| Crystal | Space group | Method | Remark | Formation energy from the elements [eV/atom] |
|---|---|---|---|---|
| cubic AlFe4Co8Si3 | Pm-3m | SevenNet-0 (machine-learned potential) | - | -0.41 |
| TiMnPd6 | P4/mmm | PBEsol | - | -0.45 |
| hexagonal GaMo3C2 | P6_3/mmc | GAM | - | 0.22 |
| tetragonal AlPb2Mn5 | I4/mmm | LDA | doubtful: it includes the strain energy of another functional's geometry | 0.54 |